First-principles data

hybrid DFT (HSE06) run on MoW2Se4Te2 (P3m1, trigonal) (remark: doubtful: it includes the strain energy of another functional's geometry) finished: energy of formation = -0.50 eV/atom
rSCAN run on HfPdNiAl (P-3m1, trigonal) finished: energy of formation = -0.75 eV/atom
optB88-vdW run on Ti2MoSiGe5 (C2) (remark: doubtful: it includes the strain energy of another functional's geometry) finished: energy of formation = -0.28 eV/atom
PET-OMat-S (machine-learned potential) run on Mn2Au4Cu3 (C2/m) finished: energy of formation = -0.07 eV/atom
MS0 run on BaAu2HfTe4 (I222) (remark: doubtful: it includes the strain energy of another functional's geometry) finished: energy of formation = -0.75 eV/atom
MACE-MPA-0 (machine-learned potential) run on In5AlP5Sb (Pmm2) finished: energy of formation = -0.25 eV/atom
DFT (PBEsol) run on ordered Ta0.5Nb0.5Al3 (Cmmm, orthorhombic) finished: energy of formation = -0.38 eV/atom
PET-OMat-S (machine-learned potential) run on ordered LiMg0.5Cd0.5N (R3m, rhombohedral) finished: energy of formation = -0.34 eV/atom
DFT (r2SCAN) run on SnGe2SeTe2 (I4/mmm, tetragonal) finished: energy of formation = -0.12 eV/atom
WC run on Rb5AuO2Se (P4/mmm) (remark: doubtful: it includes the strain energy of another functional's geometry) finished: energy of formation = -1.03 eV/atom
PET-OMat-S+D3(BJ) (machine-learned potential) run on C10H12As2 (P-1, triclinic) finished: energy of formation = 0.03 eV/atom
OFR2 run on ordered ZrW0.5Mo0.5Cr (C2/m, monoclinic) finished: energy of formation = -0.04 eV/atom
SOGGA run on Y4CuAg2In (R-3m, rhombohedral) finished: energy of formation = -0.34 eV/atom
hybrid DFT (HSE06) run on SrCu2GeO4 (P3_221, trigonal) (remark: doubtful: it includes the strain energy of another functional's geometry) finished: energy of formation = -1.61 eV/atom
BEEF-vdW run on MoPt3S8 (C2/m, monoclinic) (remark: doubtful: it includes the strain energy of another functional's geometry) finished: energy of formation = -0.35 eV/atom
WC run on Cs4Li2PBi (Amm2) (remark: doubtful: it includes the strain energy of another functional's geometry) finished: energy of formation = -0.42 eV/atom
hybrid DFT (HSE06) run on CsTcF6 (R-3m, rhombohedral) (remark: doubtful: it includes the strain energy of another functional's geometry) finished: energy of formation = -2.45 eV/atom
rev-vdW-DF2 run on ZrPo (P6_3/mmc, hexagonal) finished: energy of formation = -0.24 eV/atom
HSE06+D3(BJ) run on C4Br4S3 (P-1, triclinic) finished: energy of formation = 0.07 eV/atom
DFT (r2SCAN) run on ordered PbSe0.8Te0.2 (Immm, orthorhombic) finished: energy of formation = -0.64 eV/atom
SevenNet-0 (machine-learned potential) run on SnMg2F6 (P-62m) finished: energy of formation = -2.96 eV/atom
WC run on ScPbIO6 (P312, trigonal) finished: energy of formation = -1.37 eV/atom
PET-OMat-S (machine-learned potential) run on HfZrPtS6 (P3m1) (remark: doubtful: it includes the strain energy of another functional's geometry) finished: energy of formation = -1.16 eV/atom
PET-MAD-S 1.6 (machine-learned potential) run on Cs2SF2Br4 (I4/mmm) finished: energy of formation = -1.46 eV/atom